Simulation summary

AM05 gives Mg3ZnAl3 (P63/m) (remark: doubtful) a DOS within ~0.4 eV of E$_F$ of 0.365 states/eV per atom.

DFT-HSE06 predicts that the (010) surface of In$_5$As$_2$Sb$_3$ (Imm2) (11.2-Å-thick slab) has an ionization potential of 5.0 eV.

DFT-r2SCAN predicts that the (110) surface of In$_3$Se$_2$S$_2$ (C2/m) (3.7-Å-thick slab) has a surface energy σ of 0.4 J m⁻².

DFT-HSE06 gives lithium ruthenium tin oxide (Li2RuSnO6) (No. 34) a largest on-site spin moment of 1.173 μ_B.

DFT-r2SCAN predicts that Mg substituting for Cu in stannite Cu2HgSnSe4 (I-42m) (1 in 8) has a unit-cell parameter a of 5.921 Å, a c-axis lattice parameter of 11.54 Å, a mean dopant-site bond length (CN = 4) of 2.583 Å and a change in cell volume per atom of 2.378 %.

DFT-PBEsol predicts that silicon on the gallium site in a sheet of manganese gallium selenide Mn$_2$Ga$_2$Se$_5$ (25% Si substitution) (remark: not the ground state) has a DOS within ~0.4 eV of E$_F$ of 0.377 states/eV per atom, an electron spin polarization in an energy window around E$_F$ of -13.95 %, a total spin magnetic moment of the cell of 17.82 μ_B and a largest on-site spin moment of 4.071 μ_B.

MACE-MPA-0 (machine-learned potential) gives the Ba-Pt-Zn compound BaPtZn (P$\bar{6}$m2) (remark: without LO-TO splitting) a highest optical phonon frequency at Γ of 158 cm⁻¹.

DFT-PBEsol predicts that oxygen on the nitrogen site in Ti$_4$N$_2$AsSb (P$\bar{6}$m2) (1-in-8 replacement) has a substitution energy of -1.1 eV.

DFT-r2SCAN gives RbSrSb (P4/nmm) a theoretical band-gap energy of 1.7 eV.

r2SCAN+SOC predicts that a neutral missing hafnium atom in Hf-Cu-Al compound HfCuAl$_5$ (P4/mmm) (28-atom simulation cell) has a DOS within ~0.4 eV of E$_F$ of 0.350 states/eV per atom.

DFT-r2SCAN predicts that the strontium zinc germanide SrZnGe (P$\bar{6}$m2) has a unit-cell parameter a of 4.288 Å, a c-axis lattice parameter of 4.646 Å, a mass density of 5.064 g/cm^3, a ⟨d$_{NN}$⟩ of 2.782 Å and a mean Ge–neighbor distance (3 nearest neighbors) of 2.476 Å.

HISS predicts that a neutral Zr vacancy (site 2 of 3) in Zr3Nb2CN4 (Cm) (30-atom cell) has a DOS within ~0.4 eV of E$_F$ of 0.215 states/eV per atom.

DFT-HSE06 gives ScInS2 (R-3m) a theoretical smallest valence-to-conduction band gap at the same k-point of 2.191 eV.

rVV10 gives Sc5SeS5 (P-1) a DOS within ~0.4 eV of E$_F$ of 0.403 states/eV per atom.

DFT-HSE06 predicts that the (100) surface of AgSbS$_2$ (P4mm) (8.2-Å-thick slab) (remark: doubtful: it includes the strain energy of another functional's geometry) has a surface energy σ of 0.2 J m⁻².

DFT-HSE06 predicts that the (100) surface of La2Pd2Cu (Immm) (9.1 Å film) has a theoretical band-gap energy of 0.0 eV.

SevenNet-l3i5 (machine-learned potential) gives a neutral germanium antisite on the silicon site (site 3 of 4) in Si$_4$GeSn$_3$ (P3m1) (32-atom supercell, referenced to the pure elements) an energy of formation of -0.2 eV.

DFT-PBEsol predicts that Sr2NiCu3Si2 (P3m1) (remark: without LO-TO splitting) has a highest optical phonon frequency at Γ of 347 cm⁻¹.

DFT-r2SCAN gives Zn3BiI3 (Pm) a mean atomic volume of 36 Å3/atom.

DFT-PBEsol gives Rb$_4$In$_4$PoTe$_3$ (Cm) a mean atomic volume of 39 Å3/atom.

HISS predicts that the (10-10) surface of CaVGe3 (P63/mmc) (10.6 Å film) has a DOS within ~0.2 eV of E$_F$ of 0.190 states/eV per atom.

DFT-r2SCAN predicts that a neutral missing aluminum atom (site 1 of 2) in Ti-Cu-Al compound Ti$_5$Cu$_3$Al$_2$ (P3m1) (40-atom supercell, referenced to the pure elements) has an energy of formation of 2.3 eV.

DFT (LDA) gives cadmium on the tantalum site in monoclinic LaTaO$_4$ (P2$_1$/c) (1-in-4 replacement) (remark: doubtful: it includes the strain energy of another functional's geometry) a substitution energy of 12.4 eV.

HISS predicts that the tin zinc oxide Sn$_2$ZnO$_3$ (Pmmn) has a theoretical band-gap energy of 1.8 eV.